Compound; Symmetry; Case; Functional; Remark; Theoretical Eg [eV]
Ru-Cu-Al compound Ru2CuAl3; No. 123; (101) surface, 11.4 Å slab; HSE06; -; 0.0
Sc3NO3; No. 11; -; LDA; -; 1.0
hafnium copper silicide Hf3Cu4Si4; No. 71; -; LDA; -; 0.0
ScHfAu4; -; (010) film, about 9 Å thick ({100} on the underlying tetragonal axes), with Ag for the outermost Au; WC; -; 0.0
cesium rubidium vanadium nitride CsRbV2N4; No. 216; -; vdW-DF-cx; -; 0.6
Hf4InC2Sb; -; (11-20) film, ≈8-Å-thick layer with the outermost Sb substituted by P, indices in the ordered crystal's lattice basis; r²SCAN; -; 0.0
Cu2CdGeSe2Te2; No. 1; -; vdW-DF3-opt2; -; 0.0
V-Ni compound VNi2; No. 12; -; SG4; -; 0.0
MgAcGeI; No. 12; -; rev-vdW-DF2; -; 0.9
Mo-Cr compound MoCr; No. 227; -; HSE12s; -; 0.0
hafnium selenide Hf4Se; No. 122; (100) surface, 16.5 Å slab; HSE06; -; 0.0
calcium ruthenium copper silicide CaRuCuSi2; -; (100) film, t ≈ 8 Å, outermost Ca atoms replaced with La; HSE12s; -; 0.0
Zr2PtSi2; P4/mbm; (100) surface, 12.7 Å film; HSE06; -; 0.0
Ag2AsS3(010) slab; No. 44; 22.8 Å slab; r²SCAN+D3(BJ)-ATM; -; 0.0
barium lanthanum copper oxide BaLaCuO4; No. 42; -; PBEsol; doubtful: it relaxed to a cell whose proportions differ from the given one's by over 8%; 0.0
orthorhombic LaYO3; Pnma; -; vdW-DF-cx; -; 4.4